Calculated properties

Q: What does DFT-HSE06 give for a monovacancy complexed with substitutional Bi in germanium (at the measured lattice, charge -2, spin 1/2, about Cs symmetry, nucleus: Ge with 3 Ge at 2.44 to 2.45 Å and 1 Bi at 2.73 Å, 4.62 Å from the atom with the most spin, mean of 2 alike) (remark: probably depends on the cell's size; sensitive to the k-mesh; the isotropic part lacks core polarization)?
A: The a_iso(⁷³Ge) is -2.68 MHz and the ⁷³Ge axial hyperfine parameter b (defined by A∥ = a + 2b) is -1.36 MHz.

Q: What does r2SCAN on HSE06 geometries give for P on Ge's site next to Y on Ge's site in α-quartz GeO2 (P3121) (charge +1, spin 1/2, about C1 symmetry, nucleus: Ge with 4 O at 1.74 Å, 3.68 Å from the atom with the most spin) (remark: a lower, rearranged state exists; the isotropic part lacks core polarization)?
A: The a_iso(⁷³Ge) is 0.91 MHz and the ⁷³Ge axial hyperfine parameter b (defined by A∥ = a + 2b) is -0.06 MHz.